Computed values

| Formula | System | Functional | Remark | q_B(reacting Mn, TS) [e] |
|---|---|---|---|---|
| α-cristobalite SiO2(101) with 4.9 single silanols per nm² | reaction O-Mn(C5H5)* + H2 → O-MnH* + CpH (co-reactant's ligand exchange; following O-H* + MnCp2 → O-Mn(C5H5)* + CpH; the grafted Mn is bonded to one O and one OH of the surface), 1.63 nm² cell | r2SCAN+rVV10 | the reference surface isn't in its lowest form; the reference surface relaxed to a lower form | 1.37 |